{"formula": "CaV2O5", "sg": "Pmmn", "xc": "HSE06", "theoretical least direct gap [eV]": 3.38, "density [g/cm³]": 3.65, "energy above competing phases [meV/atom]": -24}